DFT results

Q: What does HSE06 give for Ti6C2N (space group P42/mnm)?
A: The D(E) averaged from about 0.4 eV below to about 0.4 eV above EF is 0.410 states/eV per atom.

Q: What does HSE06+D3(BJ) give for a neutral Hf vacancy (V_{Hf}) (site 1 of 2) in Hf2Zr2NbS10 (space group P3m1) (45-atom host supercell) (remark: doubtful: the cells may differ in a second way, such as a distortion that only some of them made, so their differences needn't come from the stated change)?
A: The D(E) averaged from about 0.4 eV below to about 0.4 eV above EF is 0.099 states/eV per atom.

Task: estimate the HSE06 result for In5As3Sb2 (space group C2/m).
Answer: D(E) averaged from about 0.4 eV below to about 0.4 eV above EF 0.454 states/eV per atom

Q: What does HSE06 give for a Co-for-Ni substitution (Co_{Ni}) in Ru3NiAl4 (space group Pmmm) (16.7% Co doping)?
A: The D(E) averaged from about 0.4 eV below to about 0.4 eV above EF is 0.292 states/eV per atom.

Task: estimate the PBEsol result for a Cd-for-In substitution (Cd_{In}) (3-fold site) in In2S (space group R-3m) (1 out of 16).
Answer: D(E) averaged from about 0.4 eV below to about 0.4 eV above EF 0.307 states/eV per atom

Q: What does HSE06 give for UNi4Pt (space group R3m)?
A: The D(E) averaged from about 0.4 eV below to about 0.4 eV above EF is 0.598 states/eV per atom.

Q: What does SOGGA give for a neutral Sn vacancy (V_{Sn}) (next to 3 In, 4 Ni and 2 Rh) in RhNi5In3Sn3 (space group Pmm2) (24-atom host supercell)?
A: The D(E) averaged from about 0.4 eV below to about 0.4 eV above EF is 0.539 states/eV per atom.

Task: estimate the r²SCAN+SOC result for Au4Ag2Cd3 (space group C2/m).
Answer: D(E) averaged from about 0.4 eV below to about 0.4 eV above EF 0.306 states/eV per atom

Task: estimate the N12 result for a neutral Sn vacancy (V_{Sn}) (next to 3 Si and 1 Sn) in SiSn (space group P2/m) (24-atom host supercell).
Answer: D(E) averaged from about 0.4 eV below to about 0.4 eV above EF 0.261 states/eV per atom

Q: What does HSE06 give for a neutral As vacancy (V_{As}) (next to 3 Hf and 3 Sr) in SrHf3As4 (space group P63/mmc) (48-atom host supercell)?
A: The D(E) averaged from about 0.4 eV below to about 0.4 eV above EF is 0.307 states/eV per atom.

Task: estimate the vdW-DF3-opt1 result for a Tl-for-In substitution (Tl_{In}) in Ti4InN2S (space group P-6m2) (1 out of 4).
Answer: D(E) averaged from about 0.4 eV below to about 0.4 eV above EF 0.506 states/eV per atom

Task: estimate the r²SCAN result for a neutral V vacancy (site 2 of 2) in V2W (space group P63/mmc) (36-atom cell).
Answer: D(E) averaged from about 0.4 eV below to about 0.4 eV above EF 0.767 states/eV per atom